| Compound | Symmetry | Case | Theory | Remark | Result |
|---|---|---|---|---|---|
| LuNi4B | P6/mmm | isolated Y solute atom | r2SCAN meta-GGA | it replaces Lu | solution energy referenced to the solute chemical potential at saturation -0.09 eV; misfit volume ΔV 1.9 Å³ per solute atom |
| beta-MoB2 | R-3m | isolated Ag solute atom | r2SCAN meta-GGA | it replaces Mo | solution energy referenced to the solute chemical potential at saturation 2.66 eV; misfit volume ΔV 3.6 Å³ per solute atom |
| NiCu7 | Fm-3m | dilute Si solute | r2SCAN meta-GGA | it replaces Cu | solution energy referenced to the solute chemical potential at saturation 0.99 eV; misfit volume ΔV 0.2 Å³ per solute atom |
| D019 Co3Pt | - | isolated Si solute atom | r2SCAN meta-GGA | it replaces Co | solution energy referenced to the solute chemical potential at saturation 0.74 eV; misfit volume ΔV 1.0 Å³ per solute atom |
| CaF2-type NiSi2 | - | isolated Zr solute atom | r2SCAN meta-GGA | it replaces Si | solution energy referenced to the solute chemical potential at saturation 2.35 eV; misfit volume ΔV 12.3 Å³ per solute atom |
| TiCoSi | Pnma | isolated Cr solute atom | r2SCAN meta-GGA | it replaces Ti | solution energy referenced to the solute chemical potential at saturation 0.10 eV; misfit volume ΔV -2.4 Å³ per solute atom; solute magnetic moment -2.8 μB |
| HfTe3 | P21/m | dilute Si solute | r2SCAN+rVV10 | it replaces Hf | solution energy referenced to the solute chemical potential at saturation 1.41 eV; misfit volume ΔV 8.2 Å³ per solute atom |
| LaNiBN | P4/nmm | isolated Cu solute atom | r2SCAN meta-GGA | it replaces Ni | solution energy referenced to the solute chemical potential at saturation 0.61 eV; misfit volume ΔV 2.4 Å³ per solute atom |
| Co2FeAl | Fm-3m | dilute Mo solute | r2SCAN meta-GGA | it replaces Fe | solution energy referenced to the solute chemical potential at saturation 0.37 eV; misfit volume ΔV 6.2 Å³ per solute atom |
| LaAlGe | I41md | isolated Bi solute atom | r2SCAN meta-GGA | it replaces Ge | solution energy referenced to the solute chemical potential at saturation 1.49 eV; misfit volume ΔV 15.8 Å³ per solute atom |
| ThAuSi | P-6m2 | isolated Sb solute atom | r2SCAN meta-GGA | it replaces Si | solution energy referenced to the solute chemical potential at saturation 0.40 eV; misfit volume ΔV 10.7 Å³ per solute atom |
| YB12 | Fm-3m | isolated Co solute atom | r2SCAN meta-GGA | it replaces Y | solution energy referenced to the solute chemical potential at saturation 3.06 eV; misfit volume ΔV -2.7 Å³ per solute atom; solute magnetic moment 1.6 μB |
| SmIr2Si2 | I4/mmm | isolated Ba solute atom | r2SCAN meta-GGA | it replaces Sm | solution energy referenced to the solute chemical potential at saturation 1.32 eV; misfit volume ΔV 8.9 Å³ per solute atom |
| Sc5Ge3 | P63/mcm | isolated P solute atom | r2SCAN meta-GGA | it replaces Ge | solution energy referenced to the solute chemical potential at saturation 0.13 eV; misfit volume ΔV -5.5 Å³ per solute atom |
| orthorhombic WTe2 | - | isolated Al solute atom | r2SCAN+rVV10 | it replaces W | solution energy referenced to the solute chemical potential at saturation 1.73 eV; misfit volume ΔV 8.9 Å³ per solute atom |
| TaW7 | Im-3m | isolated Mn solute atom | r2SCAN meta-GGA | it replaces Ta | solution energy referenced to the solute chemical potential at saturation 0.90 eV; misfit volume ΔV -4.2 Å³ per solute atom; solute magnetic moment 2.9 μB |